DFT results

compound & symmetry & case & functional & result \\
\hline
Cu1 O6 Pt1 Sr2 & I4/m, No. 87 & - & r2SCAN & magnetisation 0.29 T; spin polarisation at Fermi level -99 % \\
Al2 Ca1 Cu5 & Immm, No. 71 & - & r2SCAN & absorption of a small sphere in water (400 to 700 nm) 27 μm²/μm³; absorption of a small sphere in water (700 to 1350 nm) 1.9 μm²/μm³ \\
Co2 Ir2 Ru1 & C2/m, No. 12 & - & r2SCAN & formation energy 0.1 eV/atom \\
ordered Ba$_{0.25}$Ca$_{0.75}$Al$_2$ & P3m1, No. 156 & - & r2SCAN & mean Bader charge (Ba) 0.89 e; mean Bader charge (Ca) 1.29 e; mean Bader charge (Al) -0.59 e \\
Pt5 Si1 Zr1 & P4/mmm, No. 123 & - & r2SCAN & states at the Fermi level per eV per atom of its element (Zr 4d) 0.11; states at the Fermi level per eV per atom of its element (Pt 5d) 0.11; states at the Fermi level per eV per atom of its element (Si 3p) 0.16 \\
C1 Sc1 Se1 Zr1 & P-3m1, No. 164 & - & r2SCAN & interband ε2 (0.5 eV) 38; interband ε2 (0.75 eV) 23; interband ε2 (1 eV) 7.4; interband ε2 (1.25 eV) 7.7; interband ε2 (1.5 eV) 7.0; interband ε2 (2 eV) 9.4 \\
Cu5 Y2 Zn5 & Pmmm, No. 47 & - & r2SCAN & resistivity times mean free path along worst axis 15.3 ×10⁻¹⁶ Ω m² \\
Ni2Fe3W(PO4)6 & R3 & - & r2SCAN+U & bulk modulus 144 GPa \\
Rh2IrPt2 & Immm & 193Ir Mössbauer spectrum & r2SCAN & isomer shift against Ir metal (Ir) 0.37 mm/s \\
LaAs2 & Cc & - & r2SCAN & hole mass (at 7° from c) 0.83 m_e; hole mass (along b) 0.85 m_e; hole mass (at 7° from the normal to the bc plane) 1.4 m_e \\
B1 Co1 Ta4 & P4/mcc, No. 124 & - & r2SCAN & interband ε2 (0.5 eV) 73; interband ε2 (0.75 eV) 51; interband ε2 (1 eV) 51; interband ε2 (1.25 eV) 41; interband ε2 (1.5 eV) 32; interband ε2 (2 eV) 27 \\
Mg5ZnGa4 & P4/mmm & - & r2SCAN & mean Bader basin volume (Mg) 6.6 Å³; mean Bader basin volume (Zn) 28.4 Å³; mean Bader basin volume (Ga) 30.6 Å³ \\
Cu1 Mg4 Pd15 & P4/mmm, No. 123 & - & r2SCAN & resistivity times mean free path along worst axis 10.2 ×10⁻¹⁶ Ω m² \\
C$_{24}$H$_{32}$Lu$_2$O$_{22}$ & P-1, No. 2 & - & r2SCAN+rVV10 & electrons per atom (filled shells, Lu 5d) 1.2; band centre from the valence band top (filled shells, Lu 5d) -3.95 eV; electrons per atom (filled shells, Lu 4f) 14; band centre from the valence band top (filled shells, Lu 4f) -1.91 eV; electrons per atom (filled shells, H 1s) 0.5; band centre from the valence band top (filled shells, H 1s) -6.13 eV \\
Br1 La1 Pd1 & P-3m1, No. 164 & - & r2SCAN+rVV10 shifted to the HSE06 gap & calculated onset above band gap 0.11 eV; onset of direct absorption at 10 per μm 1.13 eV; direct absorption at 589 nm 42 per μm; efficiency of an ideal solar cell 0.5 μm thick by direct absorption 28.5 % \\
MgNi2RuC & P4/mmm & - & r2SCAN & width of hyperbolic range 0.00 eV; mean interband ε2 from 800 to 2500 nm 39 \\